Calculated properties

Q: What does HSE06+D3 give for aluminum gallium telluride (AlGaTe2) (Cm) (-1.5% biaxial strain in the (001) plane)?
A: The average volume per atom is 30.6 Å^3/atom.

Q: What does rev-vdW-DF2 give for strontium bismuth telluride (Sr3Bi2Te6) (R-3m)?
A: The average electron effective mass is 0.19 mₑ.

Q: What does r²SCAN give for TiNb5Ir2 (P-4m2)?
A: The ΔH_f is -0.54 eV atom⁻¹.

Task: estimate the BEEF-vdW result for In6N5As (P31m) (-2.4% uniaxial strain along [11-20]).
Answer: average volume per atom 17.9 Å^3/atom

Task: estimate the SCAN result for vanadium germanide (VGe2) (P6222).
Answer: DOS within ~0.2 eV of E_F 0.622 states/eV per atom

Q: What does MS-PBEl give for silver gallium telluride (AgGaTe2) (I-42d) (+0.5% biaxial strain in the (001) plane)?
A: The average electron effective mass is 0.05 mₑ.

Q: What does AM05 give for scandium boride (ScB12) (Fm-3m)?
A: The DOS within ~0.4 eV of E_F is 0.081 states/eV per atom.

Q: What does TM give for BaNbP2O8 (P-3m1) (+1.12% shear strain between [0001] and [1-100]) (remark: doubtful: a missing or small moment may come from starting with too little spin, or none)?
A: The DOS within ~0.4 eV of E_F is 0.379 states/eV per atom.

Task: estimate the MACE-MPA-0+D3(BJ) (machine-learned potential) result for Cd2Sn2PSb3 (C2) (-1.2% biaxial strain in the (001) plane).
Answer: average volume per atom 31.4 Å^3/atom

Task: estimate the WC result for scandium tungsten fluoride (ScWF6) (Fm-3m).
Answer: DOS within ~0.2 eV of E_F 1.338 states/eV per atom

Task: estimate the PBEsol+DMFT result for hexagonal Laves phase Mn2Co3Ge (-1.5% biaxial strain in the (11-20) plane).
Answer: maximum dynamically screened moment of a d shell in the paramagnetic state 3.571 μB and largest instantaneous d-electron local moment 3.724 μB

Q: What does N12 give for Sc6BC (P2/m) (-1.6% biaxial strain in the (001) plane)?
A: The DOS within ~0.2 eV of E_F is 1.235 states/eV per atom.